Calculated properties

With DFT-LDA, we obtain for monolayer PbGeS$_{2}$ in the SnS structure, Ge and S on top, Pb and S at the bottom (diagonal-displacement phase, variable-cell relaxed) (remark: not checked against measurements) a ΔE vs. the polar structure of 16.64 meV per 4-atom cell. With DFT (PBEsol), we obtain for a SnS-type SnGeSeTe monolayer with Ge and Te on top and Sn and Se on the bottom (with no polar displacement, on its own relaxed lattice) (remark: not checked against measurements) a ΔE vs. the polar structure of 1.98 meV per 4-atom cell. With DFT-LDA, we obtain for a SnS-type PbSnSSe monolayer with Sn and Se on top and Pb and S on the bottom (zero polar displacement, clamped to the polar-phase cell) (remark: not checked against measurements; it has no polar well) a ΔE vs. the polar structure of 0.01 meV per 4-atom cell.